Compound; Space group; Theory; Remark; Result
Ca2MgPt2; Immm; r²SCAN; not checked against measurements; "Ca s-state weight in the summed PDOS at EF 33 %; Ca p-orbital share of the PDOS at EF 5 %; percentage Ca d character of the projected density of states at the Fermi level 12 %; Mg s-state weight in the summed PDOS at EF 11 %; Mg p-orbital share of the PDOS at EF 5 %; Pt s-state weight in the summed PDOS at EF 9 %"
L12 PdCu3; -; r²SCAN; not checked against measurements; "Pd s-state weight in the summed PDOS at EF 4 %; Pd p-orbital share of the PDOS at EF 4 %; percentage Pd d character of the projected density of states at the Fermi level 13 %; Cu s-state weight in the summed PDOS at EF 31 %; Cu p-orbital share of the PDOS at EF 9 %; percentage Cu d character of the projected density of states at the Fermi level 39 %"
LiPt; P-6m2, no. 187; r²SCAN; not checked against measurements; "Li s-state weight in the summed PDOS at EF 20 %; Li p-orbital share of the PDOS at EF 2 %; Pt s-state weight in the summed PDOS at EF 7 %; Pt p-orbital share of the PDOS at EF 5 %; percentage Pt d character of the projected density of states at the Fermi level 66 %"
L12 YIn3; -; r²SCAN; not checked against measurements; "Y s-state weight in the summed PDOS at EF 2 %; percentage Y d character of the projected density of states at the Fermi level 32 %; In s-state weight in the summed PDOS at EF 20 %; In p-orbital share of the PDOS at EF 45 %; percentage In d character of the projected density of states at the Fermi level 2 %"
CaCo2Si2; I4/mmm, no. 139; r²SCAN; not checked against measurements; "Si s-state weight in the summed PDOS at EF 4 %; Si p-orbital share of the PDOS at EF 29 %; percentage Si d character of the projected density of states at the Fermi level 1 %"
C40 VSi2; P6_222, no. 180; r²SCAN; not checked against measurements; "V p-orbital share of the PDOS at EF 1 %; percentage V d character of the projected density of states at the Fermi level 82 %; Si s-state weight in the summed PDOS at EF 1 %; Si p-orbital share of the PDOS at EF 13 %; percentage Si d character of the projected density of states at the Fermi level 3 %"
Mo2CoB2; Immm, no. 71; r²SCAN; not checked against measurements; "Mo s-state weight in the summed PDOS at EF 1 %; Mo p-orbital share of the PDOS at EF 1 %; percentage Mo d character of the projected density of states at the Fermi level 48 %; percentage Co d character of the projected density of states at the Fermi level 42 %; B s-state weight in the summed PDOS at EF 1 %; B p-orbital share of the PDOS at EF 7 %"
Cu2Sb; P4/nmm, no. 129; r²SCAN; not checked against measurements; "Cu s-state weight in the summed PDOS at EF 6 %; Cu p-orbital share of the PDOS at EF 9 %; percentage Cu d character of the projected density of states at the Fermi level 27 %; Sb s-state weight in the summed PDOS at EF 3 %; Sb p-orbital share of the PDOS at EF 55 %"
AlB2-type MgB2; P6/mmm, no. 191; r²SCAN; not checked against measurements; "Mg s-state weight in the summed PDOS at EF 4 %; Mg p-orbital share of the PDOS at EF 3 %; percentage Mg d character of the projected density of states at the Fermi level 1 %; B s-state weight in the summed PDOS at EF 1 %; B p-orbital share of the PDOS at EF 91 %"
Ti3SiC2; P63/mmc; r²SCAN; not checked against measurements; C p-orbital share of the PDOS at EF 5 %
Rh; Fm-3m; r²SCAN; not checked against measurements; "Rh s-state weight in the summed PDOS at EF 3 %; Rh p-orbital share of the PDOS at EF 1 %; percentage Rh d character of the projected density of states at the Fermi level 96 %"
Li2PtGa; F-43m, no. 216; r²SCAN; not checked against measurements; "Li s-state weight in the summed PDOS at EF 6 %; Li p-orbital share of the PDOS at EF 4 %; Pt s-state weight in the summed PDOS at EF 4 %; Pt p-orbital share of the PDOS at EF 4 %; percentage Pt d character of the projected density of states at the Fermi level 24 %; Ga s-state weight in the summed PDOS at EF 5 %"
hexagonal close-packed Mg; -; r²SCAN; not checked against measurements; "Mg s-state weight in the summed PDOS at EF 39 %; Mg p-orbital share of the PDOS at EF 59 %; percentage Mg d character of the projected density of states at the Fermi level 2 %"
AlB2; P6/mmm, no. 191; r²SCAN; not checked against measurements; "Al s-state weight in the summed PDOS at EF 26 %; Al p-orbital share of the PDOS at EF 19 %; percentage Al d character of the projected density of states at the Fermi level 7 %; B s-state weight in the summed PDOS at EF 6 %; B p-orbital share of the PDOS at EF 43 %"
LiRhAl2; Fm-3m; r²SCAN; not checked against measurements; "Al p-orbital share of the PDOS at EF 55 %; percentage Al d character of the projected density of states at the Fermi level 1 %"
Pd5AgP; P4/mmm, no. 123; r²SCAN; not checked against measurements; "P s-state weight in the summed PDOS at EF 3 %; P p-orbital share of the PDOS at EF 14 %"